Calculated properties

the reactant complex of the gas-phase reaction HfCl4 + Si(NH2)4 → Hf(NHSi(NH2)3)Cl3 + HCl, singlet; second reactant: a molecular model of an amino group; surface modeled: silicon nitride; ωB97X-D3(BJ); hafnium–chlorine distance for the bond that the reaction cleaves: 2.43 Å; Mayer bond order for the hafnium–chlorine bond that undergoes cleavage in the reaction: 0.90; hydrogen–nitrogen distance for the bond that the reaction cleaves: 1.01 Å; Mayer bond order for the hydrogen–nitrogen bond that undergoes cleavage in the reaction: 0.91; separation of the hafnium and nitrogen atoms between which the reaction forms a bond: 2.36 Å; Mayer bond order for the hafnium–nitrogen bond established in the course of the reaction: 0.43
gaseous HfCl3Br⁻, doublet, anion of: bromotrichlorohafnium; ωB97X-D3(BJ); central atom–ligand distance d(Hf–Cl): 2.412 Å; Hf–Br interatomic distance: 2.570 Å; minimum Br-Hf-Cl angle: 96 °; maximum bond angle θ(Br-Hf-Cl): 140 °; minimum bond angle θ(Cl–Hf–Cl): 97 °; ∠(Cl–Hf–Cl)_max: 140 °
gaseous HfCl(OH), name: chloro(hydroxo)hafnium; ωB97X-D3(BJ); Hf–Cl interatomic distance: 2.344 Å; Hf–O interatomic distance: 1.899 Å; ∠Cl–Hf–O: 156 °
gaseous HfCl3(NMe2)⁺, doublet, cation of: trichloro(dimethylamido)hafnium; ωB97X-D3(BJ); central atom–ligand distance d(Hf–Cl): 2.289 Å; Hf–N interatomic distance: 2.199 Å; minimum bond angle θ(Cl–Hf–Cl): 114 °; ∠(Cl–Hf–Cl)_max: 115 °; minimum Cl-Hf-N angle: 102 °; maximum bond angle θ(Cl-Hf-N): 105 °
homogeneous gas reaction in which HfI₄ and SiH₂Cl₂ swap ligands to yield HfClI₃ and SiH₂ClI; ωB97X-D3(BJ); length of the newly formed Hf–Cl bond in the first product: 2.31 Å; Mayer bond index for the Hf-Cl bond formed in the first product: 1.20; q_Hf (Hirshfeld, product 1): 0.45 e; length of the newly formed Si–I bond in the second product: 2.41 Å; Mayer's bond order for the new silicon-iodine bond in the second-listed product: 1.18; Hirshfeld charge on Si in the second product: 0.30 e
gaseous HfCl4, name: hafnium tetrachloride; ωB97X-D3(BJ); central atom–ligand distance d(Hf–Cl): 2.315 Å; minimum bond angle θ(Cl–Hf–Cl): 109 °; ∠(Cl–Hf–Cl)_max: 110 °
reactant complex of the gas-phase reaction HfCpCl3 + Si(OH)(CH3)(OSiH3)2 → Hf(OSi(CH3)(OSiH3)2)CpCl2 + HCl, singlet; second reactant: a molecular model of a silanol beside a methyl; surface modeled: a low-k organosilicate; ωB97X-D3(BJ); hafnium–chlorine distance for the bond that the reaction cleaves: 2.45 Å; Mayer bond order for the hafnium–chlorine bond that undergoes cleavage in the reaction: 0.88; hydrogen–oxygen distance for the bond that the reaction cleaves: 0.97 Å; Mayer bond order for the hydrogen–oxygen bond that undergoes cleavage in the reaction: 0.86; separation of the hafnium and oxygen atoms between which the reaction forms a bond: 2.29 Å; Mayer bond order for the hafnium–oxygen bond established in the course of the reaction: 0.39
gas-phase reaction HfCp2Cl2 + Si(OH)2(OSiH3)2 → Hf(OSi(OH)(OSiH3)2)Cp2Cl + HCl, second reactant: a molecular model of a geminal silanol; surface modeled: silica; ωB97X-D3(BJ); r(Hf–Cl) of the reacting bond in the first reactant: 2.41 Å; MBO(Hf–Cl) for the reacting bond in the first reactant: 1.03; Hirshfeld charge q_Hf in reactant 1: 0.51 e; separation between the H and O atoms of the second reactant's reacting bond: 0.96 Å; H-O Mayer BO (reacting bond, reactant 2): 0.93
gaseous HfCl2(NMe2)2, name: dichlorobis(dimethylamido)hafnium; ωB97X-D3(BJ); central atom–ligand distance d(Hf–Cl): 2.379 Å; central atom–ligand distance d(Hf–N): 1.997 Å; Cl–Hf–Cl angle: 113 °; minimum Cl-Hf-N angle: 108 °; maximum bond angle θ(Cl-Hf-N): 110 °; N–Hf–N angle: 106 °
the gas-phase reaction HfCl4 + HOSiH2OSiH2OH → Hf(OSiH2OSiH2OH)Cl3 + HCl, second reactant: a molecular model of a pair of neighbouring silanols; surface modeled: silica; ωB97X-D3(BJ); r(Hf–Cl) of the reacting bond in the first reactant: 2.31 Å; MBO(Hf–Cl) for the reacting bond in the first reactant: 1.17; Hirshfeld charge q_Hf in reactant 1: 0.66 e; H-O distance (shorter reacting bond in the second reactant): 0.96 Å; H-O Mayer bond order (shorter reacting bond in the second reactant): 0.94; H-O distance (longer reacting bond in the second reactant): 0.97 Å
gaseous HfCl4(PMe3), name: tetrachloro(trimethylphosphine)hafnium; ωB97X-D3(BJ); central atom–ligand distance d(Hf–Cl): 2.358 Å; Hf–P interatomic distance: 2.730 Å; minimum bond angle θ(Cl–Hf–Cl): 99 °; ∠(Cl–Hf–Cl)_max: 118 °; minimum Cl-Hf-P angle: 81 °; maximum bond angle θ(Cl-Hf-P): 180 °
the gas-phase reaction HfCp2Cl2 + cyclo[NHSiH2NHSiH2] → Hf(cyclo[NSiH2NHSiH2])Cp2Cl + HCl, second reactant: a molecular model of a silazane ring of two Si; surface modeled: silicon nitride; ωB97X-D3(BJ); r(Hf–Cl) of the reacting bond in the first reactant: 2.41 Å; MBO(Hf–Cl) for the reacting bond in the first reactant: 1.03; Hirshfeld charge q_Hf in reactant 1: 0.51 e
gaseous HfCl2; PBE0-D3(BJ); distance from the central Hf to the ligand Cl atom: 2.312 Å; intrinsic atomic orbital charge on the central Hf: 0.71 e; atoms-in-molecules (AIM) charge of the central Hf atom: 1.37 e
transition state of the gas-phase reaction HfCp2Cl2 + cyclo[OSiH2OSiH2] → Hf(OSiH2OSiH2Cl)Cp2Cl, singlet path; second reactant: a molecular model of a siloxane ring of two Si; surface modeled: silica; ωB97X-D3(BJ); r_Hf–Cl (breaking bond): 2.95 Å; Hf–Cl Mayer BO (bond being broken): 0.39; r_Si–O (breaking bond): 1.96 Å; Si–O Mayer BO (bond being broken): 0.54; Hf···O separation in the nascent bond: 2.09 Å; Mayer bond index for the forming Hf-O bond: 0.55
gaseous HfCl3(OSiH3), name: trichloro(siloxo)hafnium; ωB97X-D3(BJ); central atom–ligand distance d(Hf–Cl): 2.332 Å; Hf–O interatomic distance: 1.898 Å; minimum bond angle θ(Cl–Hf–Cl): 110 °; ∠(Cl–Hf–Cl)_max: 111 °; minimum Cl-Hf-O angle: 108 °; maximum bond angle θ(Cl-Hf-O): 109 °
gas-phase transition state leading from HfCl₄ + Si(OSiH₃)₃ to HfCl₃ + SiCl(OSiH₃)₃, doublet path; second reactant: a molecular model of an E′ centre, which is a threefold Si with an unpaired electron; surface modeled: silica; ωB97X-D3(BJ) (remark: another of the model's groups binds in the highest saddle, which may lie too low); r_Hf–Cl (breaking bond): 2.54 Å; Hf–Cl Mayer BO (bond being broken): 0.60; Si···Cl separation in the nascent bond: 2.41 Å; Mayer bond index for the forming Si-Cl bond: 0.54
the reactant complex of the gas-phase reaction HfCp2Cl2 + cyclo[OSiH2OSiH2] → Hf(OSiH2OSiH2Cl)Cp2Cl, singlet; second reactant: a molecular model of a siloxane ring of two Si; surface modeled: silica; ωB97X-D3(BJ); hafnium–chlorine distance for the bond that the reaction cleaves: 2.60 Å; Mayer bond order for the hafnium–chlorine bond that undergoes cleavage in the reaction: 0.72; silicon–oxygen distance for the bond that the reaction cleaves: 1.72 Å; Mayer bond order for the silicon–oxygen bond that undergoes cleavage in the reaction: 0.82; separation of the hafnium and oxygen atoms between which the reaction forms a bond: 2.18 Å; Mayer bond order for the hafnium–oxygen bond established in the course of the reaction: 0.39
reactant complex of the gas-phase reaction HfCp2Cl2 + C6H5OH → Hf(OC6H5)Cp2Cl + HCl, singlet; second reactant: a molecular model of a phenolic hydroxyl; surface modeled: an oxidised carbon mask, or a resist; ωB97X-D3(BJ); hafnium–chlorine distance for the bond that the reaction cleaves: 2.44 Å; Mayer bond order for the hafnium–chlorine bond that undergoes cleavage in the reaction: 0.91; hydrogen–oxygen distance for the bond that the reaction cleaves: 0.97 Å; Mayer bond order for the hydrogen–oxygen bond that undergoes cleavage in the reaction: 0.94; separation of the hafnium and oxygen atoms between which the reaction forms a bond: 4.68 Å; Mayer bond order for the hafnium–oxygen bond established in the course of the reaction: 0.00
TS of HfCl₄(g) + Si(NH₂)₄(g) → Hf(NHSi(NH₂)₃)Cl₃(g) + HCl(g), singlet path; second reactant: a molecular model of an amino group; surface modeled: silicon nitride; ωB97X-D3(BJ) (remark: another of the model's groups binds in the highest saddle, which may lie too low); r_Hf–Cl (breaking bond): 3.48 Å; Hf–Cl Mayer BO (bond being broken): 0.15; r_H–N (breaking bond): 1.73 Å; H–N Mayer BO (bond being broken): 0.10; Hf···N separation in the nascent bond: 2.11 Å; Mayer bond index for the forming Hf-N bond: 0.85
gaseous HfCl2(NH3)⁺, doublet, cation of: amminedichlorohafnium; ωB97X-D3(BJ); central atom–ligand distance d(Hf–Cl): 2.280 Å; Hf–N interatomic distance: 2.323 Å; Cl–Hf–Cl angle: 123 °; minimum Cl-Hf-N angle: 118 °; maximum bond angle θ(Cl-Hf-N): 119 °
gaseous HfCl3(NH3)⁺, singlet, cation of: amminetrichlorohafnium; ωB97X-D3(BJ); central atom–ligand distance d(Hf–Cl): 2.284 Å; Hf–N interatomic distance: 2.259 Å; Cl–Hf–Cl angle: 116 °; ∠Cl–Hf–N: 102 °
the transition state of the gas-phase abstraction HfCl4 + H → HfCl3 + HCl, doublet path; ωB97X-D3(BJ); r_Hf–Cl (breaking bond): 2.78 Å; Hf–Cl Mayer BO (bond being broken): 0.37; H···Cl separation in the nascent bond: 1.32 Å; Mayer bond index for the forming H-Cl bond: 0.83
gas-phase reaction HfCpCl3 + SiH3OSiOSiH3 → Hf(SiCl(OSiH3)2)CpCl2, second reactant: a molecular model of a twofold Si, which is a silylene; surface modeled: silica; ωB97X-D3(BJ); distance in the product between the formerly bonded Hf and Cl atoms: 3.89 Å; Hf-Cl Mayer BO (cleaved bond, product): 0.04; r(Hf–Si) for the bond formed in the product: 2.68 Å; Mayer bond order of the new Hf-Si bond in the product: 0.87; r(Si–Cl) for the bond formed in the product: 2.11 Å; Mayer bond order of the new Si-Cl bond in the product: 1.03
bimolecular gas-phase abstraction step CH₃ + HfCl₄ → CH₃Cl + HfCl₃; ωB97X-D3(BJ); r(Hf–Cl) of the reacting bond in the first reactant: 2.31 Å; MBO(Hf–Cl) for the reacting bond in the first reactant: 1.17; Hirshfeld charge q_Hf in reactant 1: 0.66 e